{"compound": "densified form of amorphous SiO₂", "system": "one NO molecule", "method": "transition-state theory on rev-vdW-DF2 on r2SCAN+rVV10 geometries", "remark": "not checked against measurements; the glass is a bond-switching model; the search can miss sites where the gas takes an electron or reacts; uncertain by an order of magnitude or more; a real film may be far more permeable; in some cells a lower path may be missing", "log10 of the permeability in mol/(m s Pa) (dilute gas, 25 °C, median over 5 cells)": -44.5, "log10 of the permeability in mol/(m s Pa) (dilute gas, 200 °C, median over 5 cells)": -33.9, "log10 of the permeability in mol/(m s Pa) (dilute gas, 400 °C, median over 5 cells)": -28.5, "log10 of the permeability in mol/(m s Pa) (dilute gas, 900 °C, median over 5 cells)": -22.9}
{"compound": "amorphous porous organosilicate (SiCOH) with a 2:3 molar ratio of methyl groups to silicon (Si₂₇C₁₈O₄₅H₅₄ structural model)", "system": "one H2O molecule, one amorphous cell, at the diffusion path's bottleneck, nearest atom 2.62 Å from its center in the gas-free matrix, minimum penetrant–matrix distance H–H 2.50 Å", "method": "transition-state theory on r2SCAN+rVV10", "remark": "this method missed its lab check on average over such films; the glass is a bond-switching model; one of the path's saddles is unconfirmed, so the barrier may be too low; uncertain by an order of magnitude or more; a real film may be far more permeable", "log10 of the permeability in mol/(m s Pa) (that cell's, dilute gas, 200 °C)": -11.0, "log10 of the permeability in mol/(m s Pa) (that cell's, dilute gas, 400 °C)": -11.5}